r²SCAN gives Ni4MoV [#47] a bulk modulus of 245 GPa.
r²SCAN predicts that ZnMn3O4 [P21] has a density of 4.82 g/cm³, an energy above competing phases of 17 meV/atom and a cohesive energy of 4.63 eV/atom.
r2SCAN+rVV10 gives Al2PbS4 [#66] a bulk modulus of 46 GPa.
GGA-PBE gives InMg [#123] a net moment of 0.0 μB per atom.